First-principles data

HSE run on monoclinic HfO2, sulfur–calcium defect pair (S_O–Ca_Hf), charge -1, spin 1/2, on the O site with 3 Hf at a mean 2.08 Å, about C1 symmetry, nucleus: Hf with 7 O at 2.05 to 2.25 Å and 1 S at 2.75 Å, 2.75 Å from the atom with the most spin (remark: this charge is never the stable one) finished: net spin on the atom (in its Voronoi cell) = -0.007 electrons, net d spin on the atom (in its PAW sphere) = -0.006 electrons
PBEsol on HSE06 geometries run on cubic C (space group Fd-3m), platinum on a lattice site, charge -2, spin 1, about C3v symmetry, nucleus: C with 4 C at 1.51 to 1.55 Å, 4.01 Å from the atom with the most spin, mean of 3 alike (remark: the ground state is unsure) finished: isotropic ¹³C hyperfine coupling a = 10.1 MHz, axial ¹³C hyperfine coupling b (A∥ = a + 2b) = 0.86 MHz, net spin on the atom (in its Voronoi cell) = 0.015 electrons
r2SCAN+rVV10//rev-vdW-DF2 run on CH3CCCCH2 adsorbate on the RhAl(110) slab with mixed Al–Rh termination and a pre-existing Al adlayer of 15.8 atoms/nm², 1.01 nm² cell (remark: the same calculation in rev-vdW-DF2 missed its lab check on clean surfaces; the surface itself rearranges) finished: formation energy (against CH4(g) and H2(g)) = 7.13 eV, change in adsorption energy from the clean surface (positive if weaker) = 0.72 eV
r²SCAN run on In-Ga-O in the amorphous phase (In:Ga at. ratio 3:1), In atom (bonded to 5 O; 3.48 Å from the defect) at interstitial H (charge -1; as H on metal; nearest metals In at 1.8 Å, In at 2.1 Å, In at 2.8 Å, In at 2.9 Å and In at 3.5 Å) (remark: not checked against measurements; a learned potential made the glass; usually not the lowest form at this charge; without the cell's charged background, about 0.2 eV higher per unit of positive charge; with the core hole its sign may differ) finished: initial-state In 1s binding-energy shift (relative to its element's mean in the defect-free film) = -0.04 eV, initial-state In 1s binding-energy shift (relative to the same atom without the defect) = 0.04 eV